r2SCAN gives a (11-20)-oriented surface of HfZr2SiC4 in P3m1, no. 156 (6.9 Å thick film) an ionization energy of 3.23 eV.
PBEsol gives a (010)-oriented surface of Cs2PdS2 in Immm, no. 71 (7.4 Å thick film) an ionization energy of 3.47 eV.
r2SCAN predicts that a two-dimensional structure of RhSbSe4 in C2/m, no. 12 (layer count 3) has an ionization energy of 5.75 eV.
PBEsol+D3(BJ) gives a (001)-oriented surface of perovskite calcium metaplumbate (11.3 Å thick film) an ionization energy of 6.09 eV.
LDA gives a (100)-oriented surface of RbNa2Bi in Pmmn, no. 59 (10.9 Å thick film) an ionization energy of 3.38 eV.
HISS predicts that a two-dimensional structure of Sn4PtS8Se2 in Cm, no. 8 (number of layers: 1) has an ionization energy of 7.07 eV.
HSEsol predicts that the (11-20) surface of CaTlSbCl6 in P312 (7.0 Å film) has an ionization energy of 7.46 eV.
HSE06 gives a (001)-oriented surface of AuO in C2/c, no. 15 (5.1 Å thick film) an ionization energy of 6.50 eV.